When ordered Cs0.5Rb0.5BrCl2 (R-3m, #166) is calculated with r²SCAN+rVV10, the hole effective mass mh* harmonically averaged over directions is 1.900 m_e.
When ordered Cd0.5Zn0.5S0.5Se0.5 (R3m, #160) (shear strain of +2.25% between the [1-100] and [0001] directions) is calculated with GGA-PBEsol, the hole effective mass mh* harmonically averaged over directions is 0.276 m_e, the total energy per atom referenced to zero strain is 0.639 meV atom⁻¹ and the shearing stress (τ) is 0.392 GPa.
We ran GGA-PBEsol on NaLiTiTeO6 (R3, #146) and found that its hole effective mass mh* harmonically averaged over directions is 3.667 m_e and its median optical transition energy is 7.247 eV.
We ran r²SCAN on NaClF (I4/mmm, #139) and found that its hole effective mass mh* harmonically averaged over directions is 1.694 m_e.
We ran GGA-PBEsol on CsRbP2O5 (P1) (remark: doubtful) and found that its hole effective mass mh* harmonically averaged over directions is 5.906 m_e.
We ran r²SCAN on AgSbSeS (R3m) (remark: doubtful: the gap is so narrow that the bands may be inverted) and found that its hole effective mass mh* harmonically averaged over directions is 0.238 m_e.
We ran GGA-PBEsol on KNbN2 (Fd-3m, #227) (remark: doubtful) and found that its hole effective mass mh* harmonically averaged over directions is 0.489 m_e.
We ran r²SCAN+D3(BJ) on C18H8N4O2 (C2/m, #12) (under 4 GPa) and found that its hole effective mass mh* harmonically averaged over directions is 1.614 m_e.
When ordered HfPtS1.5Se2.5 (P3m1, #156) is calculated with GLLB-SC, the hole effective mass mh* harmonically averaged over directions is 1.684 m_e.
We ran GGA-PBEsol on CsPCl6 (F-43m, #216) (remark: doubtful) and found that its hole effective mass mh* harmonically averaged over directions is 2.672 m_e.
When Ba2CdO3 (I4/mmm, #139) (same cell size and shape as Sr2CdO3) is calculated with GGA-PBEsol (remark: doubtful), the hole effective mass mh* harmonically averaged over directions is 1.364 m_e.
We ran GGA-PBEsol on SrTaNO2 (Pmc2_1, #26) (under uniaxial strain of +2% in the [010] direction) (remark: doubtful) and found that its hole effective mass mh* harmonically averaged over directions is 0.653 m_e.
When HfO2 (Pa-3) (on the lattice of PtO2) is calculated with HSE (remark: doubtful), the hole effective mass mh* harmonically averaged over directions is 0.946 m_e.
We ran r²SCAN+D3(BJ) on AlGaPbBr6 (R3, #146) (under uniaxial strain of +1% in the [11-20] direction) and found that its hole effective mass mh* harmonically averaged over directions is 1.175 m_e, its total energy per atom referenced to zero strain is 0.103 meV atom⁻¹ and its uniaxial stress σ (positive in tension) is 0.142 GPa.
When NaAuTeSe2 (C2/c) is calculated with GGA-PBEsol (remark: doubtful), the hole effective mass mh* harmonically averaged over directions is 0.448 m_e.
We ran r²SCAN on ordered Ba0.5Sr0.5Al2O4 (P-31m, #162) and found that its hole effective mass mh* harmonically averaged over directions is 2.356 m_e.
When YLuAl2O6 (P-3m1, #164) (under uniaxial strain of +2% in the [1-100] direction) is calculated with GGA-PBEsol, the hole effective mass mh* harmonically averaged over directions is 1.202 m_e, the total energy per atom referenced to zero strain is 2.427 meV atom⁻¹ and the uniaxial stress σ (positive in tension) is 3.533 GPa.
When C10H4F3NO2S (P2_1/c, #14) (under 4 GPa) is calculated with optB88-vdW (remark: doubtful), the hole effective mass mh* harmonically averaged over directions is 4.326 m_e.
We ran r²SCAN+SOC on Li6TaBiO8 (Fmm2) (-2% uniaxial strain along [010]) (remark: doubtful) and found that its hole effective mass mh* harmonically averaged over directions is 2.658 m_e.
We ran optB88-vdW on C2H8IN (C2/m) (remark: doubtful) and found that its hole effective mass mh* harmonically averaged over directions is 1.727 m_e.
When C12H12N2Te2 (P-1, #2) (under uniaxial strain of +3% in the [001] direction) is calculated with rVV10, the hole effective mass mh* harmonically averaged over directions is 1.123 m_e, the total energy per atom referenced to zero strain is 0.294 meV atom⁻¹ and the uniaxial stress σ (positive in tension) is 0.273 GPa.
When C13H10N4O5 (C2, #5) is calculated with r²SCAN+D3(BJ) (remark: doubtful), the hole effective mass mh* harmonically averaged over directions is 3.642 m_e.
When BaPb3S4 (Cmmm, #65) is calculated with r²SCAN (remark: doubtful), the hole effective mass mh* harmonically averaged over directions is 0.184 m_e.
When SrBi2PbO6 (R3) is calculated with AM05, the hole effective mass mh* harmonically averaged over directions is 7.346 m_e.
We ran GGA-PBEsol on CsHgScF6 (P312, #149) (same cell size and shape as CsHgGaF6) (remark: doubtful: two programs disagree under PBEsol) and found that its hole effective mass mh* harmonically averaged over directions is 6.626 m_e.
We ran GGA-PBEsol on Zn2SiO4 (I4/mmm) (remark: doubtful) and found that its hole effective mass mh* harmonically averaged over directions is 1.859 m_e.
We ran r²SCAN on Cs2AuSb (Cmcm) and found that its hole effective mass mh* harmonically averaged over directions is 1.253 m_e, its shear modulus (VRH average) is 4.71 GPa, its isotropic Young's modulus in the Voigt–Reuss–Hill (VRH) scheme is 12.74 GPa, its ν (Hill average) is 0.351 and its polycrystalline P-wave velocity is 1.902 km/s.
When PtN2 (Pa-3) (+1.6% biaxial strain in the (001) plane) is calculated with GGA-PBEsol, the hole effective mass mh* harmonically averaged over directions is 0.234 m_e, the total energy per atom referenced to zero strain is 11.37 meV atom⁻¹ and the mean in-plane normal stress in the tension-positive convention is 12.51 GPa.
We ran LDA on C3H3BrN2O3 (P21/m) (-1% biaxial strain in the (001) plane) (remark: doubtful) and found that its hole effective mass mh* harmonically averaged over directions is 2.813 m_e.
We ran optB88-vdW on C3H6N6O5 (P2_1/c, #14) (under 1.5 GPa) (remark: doubtful) and found that its hole effective mass mh* harmonically averaged over directions is 7.062 m_e.
We ran MVS on Rb2InBr4Cl (I4mm, #107) (remark: doubtful) and found that its hole effective mass mh* harmonically averaged over directions is 1.622 m_e.
When ZnSiPBi (Cc, #9) is calculated with TASK, the hole effective mass mh* harmonically averaged over directions is 0.178 m_e.